DFT results

r2SCAN meta-GGA predicts that monoclinic Ta2Cr4Ge3C3 [#15] has a magnetic moment per atom of 0.00 μB per atom.